Computed values

When Sr₃SSe₂ (P-3m1) is calculated with DFT (r2SCAN), the hole effective mass mh* harmonically averaged over directions is 0.530 m0, the Hill shear modulus is 31.51 GPa, the Hill Young's modulus EH is 77.31 GPa, the elastic constant C11 is 86.72 GPa and the elastic constant C12 is 23.88 GPa.
We ran hybrid DFT (HSE06) on YBS₃ (C2/m) ((001) biaxial strain, ε = +2.25%) (remark: without LO-TO splitting) and found that its highest optical phonon frequency at Γ is 688 cm-1.
When Ti₂Ru₃IrAl₂ (P4/mmm) is calculated with PET-OMAD-S (machine-learned potential), the elastic constant C44 is 96.84 GPa, the polycrystalline Poisson's ratio ν (Hill average) is 0.273, the aggregate compressional wave velocity VP is 6.071 km/s, the transverse wave speed cT in a polycrystalline solid is 3.391 km/s and the θD from elastic constants is 470.3 K.
We ran DFT (LDA) on Cs2K2Mg4SbAs3 (I4mm) and found that its ΔEf is -0.69 eV atom⁻¹.
We ran DFT (r2SCAN) on Pb₃SnSe₄ (R-3m) (remark: without LO-TO splitting) and found that its highest optical phonon frequency at Γ is 156 cm-1.
We ran hybrid DFT (HSE06) on HfZr₃Hg₂ (P4mm) (remark: without LO-TO splitting) and found that its highest optical phonon frequency at Γ is 207 cm-1.
We ran DFT (r2SCAN) on tungsten hemiboride (I4/mcm) (uniaxial [100] strain of +4.5%, laterally clamped) and found that its lowest q = 0 optical phonon frequency ν_opt (minus sign if imaginary) is -97.80 cm-1.
When CsCl-type AuMg (+2.25% (001) biaxial strain, out-of-plane dimension fixed) is calculated with SOGGA (remark: without LO-TO splitting), the highest optical phonon frequency at Γ is 195 cm-1.